First-principles data

crystal, symmetry, system, theory, closest separation of the Ge atom pair [Å]
Al₈GeP₇, "Cm, no. 8", pair in the close arrangement, DFT (PBE), 3.107